| Compound | Case | Functional | Remark | Result |
|---|---|---|---|---|
| P63mc 4H-SiC with 6.25% B occupancy of the Si sublattice (3.0×10²¹ cm⁻³) | neutral dopant in a periodic supercell, hexagonal site with 4 C neighbors, undoped r2SCAN lattice parameters, 3m site symmetry, without SOC | TASK on r2SCAN geometries | not checked against measurements; another form is close in energy, and other methods may prefer it | dopant-induced VB edge shift (host-core reference) 0.341 eV; valence-band-edge spectral weight after doping 86 %; B character at the top of the valence band 3.3 %; conduction-band shift ΔEc relative to the undoped crystal, aligned at the host cores 0.244 eV; spectral weight retained by the conduction band edge 99 %; fraction of the conduction band edge state on boron 0.6 % |
| the reaction Ni(CH3C(O)CHC(CH2)O)(acac)* → Ni(acac)* + CH3C(O)CHC(CH2)O* on Ni/Si-terminated NiSi(111) | acac: acetylacetonate | harmonic transition-state theory on RPBE//rev-vdW-DF2 | the surface itself rearranges; close to its periodic image, so may depend on the cell's size; the barrier may be too low, as DFT didn't follow the whole path | log10 of the reverse reaction rate per site in s⁻¹ at unit coverages and 300 °C 1.7 |
| gas-phase dissociative ionization e⁻ + MoEtCl → MoEt + Cl⁺ + 2 e⁻ | - | PBE0-D3(BJ)//ωB97X-D3(BJ) | not checked against measurements | 0 K thermochemical limit for the reaction 17.35 eV |
| gas-phase dissociative electron attachment e⁻ + InMeF2 → InMeF⁻ + F | - | B2GP-PLYP-D3(BJ)//ωB97X-D3(BJ) | not checked against measurements | 0 K thermochemical limit for the reaction 2.82 eV |
| amorphous Ga-Zn oxide (Ga:Zn = 1:2) | O atom (neighbours Ga at 1.87 Å (which has 4 O), Ga at 1.89 Å (4 O), Ga at 2.00 Å (4 O); 2.35 Å from the defect) at an O vacancy (charge +1; the missing O was bonded to 1 Ga and 2 Zn; nearest metals Ga at 1.7 Å, Zn at 1.9 Å, Zn at 2.3 Å, Ga at 3.0 Å and Ga at 3.5 Å) | HSE06 on r2SCAN geometries | not checked against measurements; a learned potential made the glass; this form is never the stable one in HSE06 | ¹⁷O Fermi contact term -84.0 MHz; ¹⁷O hyperfine coupling Axx (smallest-magnitude principal value) -68.0 MHz; principal value of A(¹⁷O) with the second-largest magnitude -68.0 MHz; principal ¹⁷O hyperfine coupling constant of largest magnitude -115 MHz |
| bare Cu(111) | HfCl4 adsorbed, 0.88 nm² cell | transition-state theory on r2SCAN+rVV10 | - | Ea(molecular desorption, 250 °C) in the Arrhenius rate law 1.13 eV; log10 of the pre-exponential factor for molecular desorption in s⁻¹ at 250 °C 16.5; log10(k_des/s⁻¹) for molecular desorption at 150 °C 3.0; log10(k_des/s⁻¹) for molecular desorption at 250 °C 5.6; log10(k_des/s⁻¹) for molecular desorption at 350 °C 7.4; log10(k_des/s⁻¹) for molecular desorption at 450 °C 8.6 |
| isolated O⁰–Ti⁰ atom pair | b = 0 trajectory on the lowest electronic state found, as a function of relative translational energy | scalar-relativistic r2SCAN | not checked against measurements | distance of closest approach at 300 eV 0.556 angstrom; distance of closest approach at 1000 eV 0.362 angstrom; distance of closest approach at 3000 eV 0.2231 angstrom |
| O(2×2)/Ru(0001) surface with hcp-site O at 1/4 ML coverage | surface Ru atom (bonded to O and 9 Ru, and to Cl of the adsorbate; 1.1 Å below the adsorbate-free surface's top heavy atom) beside reacted SiMe2Cl2 (split into C2H6ClSi (on O and Ru) and Cl (on Ru)), adsorbed at a surface density of 0.99 × 10¹⁴ per cm² | RPBE ΔSCF on r2SCAN+rVV10 geometries | its lab check passed, but had no case like this; other products may be lower | binding energy Eb of the ruthenium 3d5/2 level with respect to the Fermi energy after calibration to one experimental line 280.08 eV; XPS chemical shift of Ru 3d5/2 from the substrate component 0.09 eV |
| bare Rh(111) | C atom (bonded to F and 2 C, and to Rh of the surface; one of 2 alike) of intact adsorbed hexafluorobutadiene, coverage 1.01 per nm² | r2SCAN+rVV10 | - | d(C–F) 1.38 angstrom; min. C-C bond distance 1.50 angstrom; largest bond length d(C–C) 1.51 angstrom; bond length between adsorbate C and surface Rh 2.07 angstrom; vertical offset Δz from the highest non-H atom of the pre-adsorption surface 2.0 angstrom |
| a-SiO2 with an OH site density of 4.1 sites/nm² | reaction C2H2N3* + H2O → triazole + OH* at a full inhibitor layer of 1,2,4-triazole (bound by triazole + OH* → C2H2N3* + H2O; 3.4 per nm²), lateral cell area: 1.45 nm² | r2SCAN+rVV10 | one patch of a glass that a learned potential made; the slab has a lower form | QTAIM charge of the reacting Si atom at the transition state 3.33 e; QTAIM charge of the reacting O atom at the transition state -1.40 e; QTAIM charge of the reacting H atom at the transition state 0.61 e |
| gaseous AsH2(SH) | name: (sulfanyl)arsine | binary-encounter-Bethe (BEB) theory on Hartree-Fock orbitals with an ωB97M-V threshold | not checked against measurements | ⟨σ_ion v⟩ for Maxwellian electrons at kT_e = 2 eV 4.3e-16 m³/s; ⟨σ_ion v⟩ for Maxwellian electrons at kT_e = 3 eV 3.1e-15 m³/s; ⟨σ_ion v⟩ for Maxwellian electrons at kT_e = 5 eV 1.7e-14 m³/s; ⟨σ_ion v⟩ for Maxwellian electrons at kT_e = 10 eV 7.7e-14 m³/s |
| dissociative (e,2e) reaction of gas-phase ClF4 leading to neutral ClF3 and the F⁺ ion | - | r2SCAN-D4//ωB97X-D3(BJ) | not checked against measurements | 0 K thermochemical limit for the reaction 18.68 eV |
| NH2-covered Al-terminated γ-TiAl(110) | simulation cell of 1.37 nm² in the surface plane | rev-vdW-DF2 | not checked against measurements; the surface itself rearranges | mean energy of formation per adsorbate from NH3(g) and H2(g) at 5.8 per nm² -0.83 eV; mean energy of formation per adsorbate from NH3(g) and H2(g) at 8.8 per nm² -0.75 eV |
| one added water molecule (whole or as two hydroxyls) in amorphous In-Ga oxide (In:Ga = 1:1) | charge 0, as two hydroxyls, with O bonded to In at 2.15 Å, Ga at 2.19 Å, In at 2.34 Å, and O bonded to In at 2.21 Å, In at 2.29 Å | r2SCAN meta-GGA | a learned potential made the glass | maximum harmonic wavenumber ν̃_max of the defect atoms, host held fixed 3680 1/cm; average net Bader charge on that O -1.27 e |
| isolated Ne⁰–Sn⁰ atom pair | lowest state found, referenced to the free atoms | scalar-relativistic PBE0 | not checked against measurements | V(r = 0.5 Å) 986.6 eV; V(r = 0.6 Å) 557.8 eV; V(r = 0.7 Å) 336.4 eV; V(r = 0.8 Å) 214.6 eV; V(r = 0.9 Å) 140.2 eV; V(r = 1 Å) 88.55 eV |
| the gas-phase silylation ZrCl4 + SiHCl3 → Zr(SiCl3)Cl3 + HCl | - | transition-state theory with Eckart tunneling on PBE0-D3(BJ)//ωB97X-D3(BJ) | not checked against measurements | log10(k∞/cm³ molecule⁻¹ s⁻¹) at 100 °C -39.2; log10(k∞/cm³ molecule⁻¹ s⁻¹) at 200 °C -33.9; log10(k∞/cm³ molecule⁻¹ s⁻¹) at 300 °C -30.5; log10(k∞/cm³ molecule⁻¹ s⁻¹) at 400 °C -28.0 |
| InGaZnO4 (amorphous, quench rate = 3 K/ps) | O atom (bonded to 1 Ga and 3 Zn; 3.93 Å from the defect) at interstitial H (charge +1; as a hydroxyl; nearest metals Zn at 2.4 Å, In at 2.6 Å, In at 2.7 Å, Zn at 2.9 Å and Zn at 3.0 Å) | r2SCAN meta-GGA | not checked against measurements; a learned potential made the glass; without the cell's charged background, about 0.2 eV higher per unit of positive charge; with the core hole its sign may differ | initial-state O 1s core-level shift (CLS) from the mean O binding energy in the defect-free film -0.41 eV; initial-state O 1s core-level binding energy shift relative to the same atom in the defect-free structure -0.01 eV |
| splitting of chemisorbed Al(C2H5) into a aluminum adatom and adsorbed C2H5 on NiAl(110) with a mixed aluminum/nickel termination | - | optB88-vdW//rev-vdW-DF2 | this method puts whole depositions too far uphill | surface reaction energy ΔE, each adsorbate in its own cell 1.20 eV |
| stack of Al2O3 on 4H-SiC(0001) | interface 2, the C face, (000-1), of 4H-SiC against Al2O3 | TASK | one small model of the interface; the same calculation in HSE06 missed its lab check | valence band offset (VBM of 4H-SiC less that of amorphous Al2O3) 2.26 eV; conduction band offset (CBM of amorphous Al2O3 less that of 4H-SiC) 0.90 eV |
| gas-phase dissociative electron attachment e⁻ + ZnMe(NEt2) → ZnMe⁻ + NEt2 | - | ωB97M-V//ωB97X-D3(BJ) | not checked against measurements | 0 K thermochemical limit for the reaction 2.25 eV |
| substitutional fluorine impurity (F_O) in an amorphous oxide of Ga and Zn in the atomic ratio 1:1 | O site, pre-defect bonds 1.83/1.84 Å to Ga and 1.98 Å to Zn, EF = EC, vs. ½F2 and ½O2 | r2SCAN meta-GGA | a learned potential made the glass; not checked against measurements; one site in one model | energy required to form the defect in charge state +1 0.25 eV; energy required to form the defect in charge state -1 0.97 eV |
| aqueous half-reaction [Au(OH)(H2O)3]²⁺ + 2 e⁻ ⇌ [Au(OH)(H2O)] + 2 H2O | - | ωB97M-V/SMD//B3LYP-D4 with no outer waters and a literature proton hydration energy | this method missed its lab check; the method's mean absolute error on like measurements is 0.49 V | standard redox potential (vs. SHE) 1.81 V |
| the transition state of the gas-phase silylation MoHCp(CO)3 + SiH4 → Mo(SiH3)Cp(CO)3 + H2 | singlet path | ωB97X-D3(BJ) | - | d(H–H) of the forming bond 1.22 angstrom; Mayer bond order of the nascent H–H bond 0.24 |
| CH3CH2CH2(ads) → CH3CHCH2(ads) + H(ads) on RhAl(110) with mixed Al/Rh termination | - | optB88-vdW//rev-vdW-DF2 | the same calculation in rev-vdW-DF2 missed its lab check | activation barrier relative to the adsorbed reactant 0.60 eV |